Calculated properties

1. Ta(NtBu)(NMe2)3 adsorbed on α-cristobalite SiO2(101) with 4.9 single silanols per nm², coverage 0.61 per nm², reacted: TaC10H29N4 (with H2 from the surface, on O): HSE06-D3//r²SCAN+rVV10 (remark: the same calculation in r2SCAN+rVV10 missed its lab check; other products may be lower) reactive adsorption energy from the gas (negative if exothermic) -2.76 eV
2. CH2 adsorbed on hydroxylated monoclinic HfO2(-111), with 2.3 terminal OH and 2.3 bridging OH per nm², coverage 0.76 per nm², reacted: CH3 (with H from the surface, on O): r²SCAN+rVV10 (remark: not checked against measurements; other products may be lower) reactive adsorption energy from the gas (negative if exothermic) -3.78 eV